aqueous-phase scission of the indium–nitrogen bond in In(OH)F(H$_2$O)-NHIn(OH)$_2$(H$_2$O) (a molecular model for InN) by H$_3$PO$_4$, 3 further explicit waters, etchant at 1 mol/L, a path on which the metal first binds the new group by ωB97M-V/SMD//B3LYP-D4 (remark: this method missed its lab check; the change with temperature is unreliable; the metal has fewer neighbors than in many solids, so may react far more easily than its film; the metal may hold too few waters; ωB97M-V's barriers on metals are below measured ones; forms with a further bridge, which can be much lower, were left out) -> Gibbs energy barrier at 80 °C (largest rise from the reactants or any minimum reached first, even off the path) 78.3 kJ/mol, log10 of the Eyring rate per bond in s⁻¹ (80 °C, 1 mol/L of etchant) 1.3, Gibbs energy barrier at 160 °C (largest rise from the reactants or any minimum reached first, even off the path) 80.7 kJ/mol, log10 of the Eyring rate per bond in s⁻¹ (160 °C, 1 mol/L of etchant) 3.2
monoclinic ZrO$_2$, substitutional gallium impurity at the zirconium site, charge +2, spin 3/2, about C1 symmetry, nucleus: Ga with 5 O at 1.87 to 2.17 Å, part of the defect, 2.17 Å from the atom with the most spin by r2SCAN on HSE06 geometries (remark: a lower, rearranged state exists) -> quadrupole coupling eQVzz/h of ⁶⁹Ga -24.7 MHz, net spin on the atom (in its Voronoi cell) -0.013 electrons
corundum (Al$_2$O$_3$), substitutional molybdenum impurity at the aluminum site, charge +2, spin 1/2, about C1 symmetry, nucleus: Mo with 6 O at 1.81 to 2.02 Å, part of the defect and with the most spin by HSE06 hybrid DFT -> net spin on the atom (in its Voronoi cell) 0.784 electrons, net s spin on the atom (in its PAW sphere) 0.003 electrons, net d spin on the atom (in its PAW sphere) 0.747 electrons, net f spin on the atom (in its PAW sphere) 0.001 electrons
rhombohedral ZnInGaO$_4$ in R3m, substitutional tungsten impurity at the indium site, ordered model, charge +2, 1 unpaired electron by r2SCAN meta-GGA -> distance from W to O (the nearest O) 1.96 Å, stretching force constant between W and O (the nearest O) 7.5 eV/Å², distance from W to O (the 2nd to 3rd nearest O) 1.98 Å, stretching force constant between W and O (the 2nd to 3rd nearest O) 6.9 eV/Å², distance from W to O (the 4th to 6th nearest O) 2.02 Å, stretching force constant between W and O (the 4th to 6th nearest O) 6.4 eV/Å²